DFT results

clean Co(0001) surface, reaction Si(nPr)(OMe)3 → Si(nPr)(OMe)2* + OMe* (Si(nPr)(OMe)3 = trimethoxy(propyl)silane), 1.47 nm² cell by r2SCAN+rVV10 -> dTS(Si–O) of the bond cleaved in the reaction 2.23 Å, lower bound on the magnitude of the imaginary vibrational frequency at the transition state 133 cm^-1
amorphous HfO₂ surface bearing 6.7 OH groups per nm², reaction SiMe2(nOct)(NMe2) → SiMe2(nOct)* + NMe2* (SiMe2(nOct)(NMe2) = (dimethylamino)dimethyl(octyl)silane), 2.39 nm² cell by r2SCAN+rVV10 (remark: one patch of a glass that a learned potential made) -> dTS(Si–O) of the bond formed in the reaction 1.81 Å, dTS(N–Hf) of the bond formed in the reaction 2.24 Å, dTS(Si–N) of the bond cleaved in the reaction 2.50 Å, lower bound on the magnitude of the imaginary vibrational frequency at the transition state 94 cm^-1